cubic ordered Ga0.25Al0.75As (space group P-43m), at 300 kelvin by DFT-r2SCAN -> phonon frequency below which 50% of the heat is carried 65 cm-1, phonon frequency below which 90% of the heat is carried 122 cm-1
full-Heusler Pd2HfSn by DFT-r2SCAN (remark: has imaginary modes; without LO-TO splitting) -> ω_max(Γ) 144 cm-1
hexagonal Zr5Sb3As (space group P63/mcm) by DFT-r2SCAN -> max. phonon frequency 266 cm-1, average phonon frequency 148 cm-1, Debye temperature θ_D from the average phonon frequency 285 K, widest phononic band gap 0 cm-1, vibrational zero-point energy 27.6 meV atom⁻¹, gravimetric heat capacity at constant volume (298 K) 0.239 J/(g K)
orthorhombic Sr2CdAs2 (space group Cmc21) by r²SCAN with spin–orbit coupling (remark: The undoped crystal's own electrons and holes change the coefficient by 10 μV/K or more up to 10¹⁸ per cm³ at 900 K, and the second set's often at heavier doping and lower temperature too. Those values hang on the gap, and on giving electrons and holes the same relaxation time. r2SCAN usually makes a gap too narrow. HSE06 gives these bands a gap of 1.19 eV) -> undoped conductivity σ divided by scattering time τ at 600 K 0.00021 ×10¹⁸ per Ω m s, undoped conductivity σ divided by scattering time τ at 900 K 0.0095 ×10¹⁸ per Ω m s
Ag2HgSiS4 (space group Pmn21) by DFT-r2SCAN -> Kurtz–Perry effective second-harmonic generation coefficient d_KP 17.3 pm/V, largest nonlinear optical coefficient d with fundamental and second harmonic polarised in the same direction 38.2 pm/V, Miller coefficient 0.096 pm/V
PdO2 (space group P-3m1) by r²SCAN+rVV10 (remark: without LO-TO splitting) -> ω_max(Γ) 594 cm-1
monoclinic TeSeO4 (space group Cc), holes by r²SCAN with spin–orbit coupling -> thermoelectric power (TEP) at 300 K with doping of 1e+18 per cubic centimetre 694 μV K⁻¹, thermoelectric power (TEP) at 300 K with doping of 1e+19 per cubic centimetre 496 μV K⁻¹, thermoelectric power (TEP) at 300 K with doping of 1e+20 per cubic centimetre 300 μV K⁻¹, thermoelectric power (TEP) at 300 K with doping of 1e+21 per cubic centimetre 117 μV K⁻¹
y-Y2Si2O7, at 600 kelvin by DFT-r2SCAN -> cubic anharmonic force as a percentage of the harmonic force at classical thermal displacements 19, 4ph percentage of the scattering rate of heat-carrying modes 7, percentage of lattice thermal conductivity from wave-like tunnelling 14